Calculated properties

| Compound | Theory | r(Si-S), leaving ligand, reactant geometry [Å] | Total Wiberg-Mayer bond index to the leaving ligand | Relaxed force constant of the breaking bond [N/m] | sum of Bader atomic charges over the leaving ligand in the reactant [e] | Vertical bond dissociation energy, electronic energy only [kJ mol⁻¹] |
|---|---|---|---|---|---|---|
| the gas-phase reaction SiMe3(SMe) → SiMe3 + SMe | PBE0-D3(BJ) | 2.146 | 0.93 | 229 | -0.72 | 376 |
| the gas-phase reaction SiF3(SH) → SiF3 + SH | PBE0-D3(BJ) | 2.090 | 1.02 | 289 | -0.66 | 404 |
| the gas-phase reaction Si(NMe2)3(SH) → Si(NMe2)3 + SH | PBE0-D3(BJ) | 2.162 | 0.86 | 206 | -0.73 | 405 |
| gas-phase reaction SiCl3(SH) → SiCl3 + SH | PBE0-D3(BJ) | 2.105 | 0.98 | 265 | -0.64 | 373 |